With GGA-PBE, we obtain for the (11-20) surface of In4GaAs2Sb3 [R3m] (6.8 Å film) a mean distance to the nearest neighbour of 2.705 Å, a distance between the film's outermost nuclei of 5.303 Å and a shortest distance between two atoms of 2.517 Å. With r²SCAN, we obtain for In3AlN4 [P-43m] a bulk modulus of 156 GPa.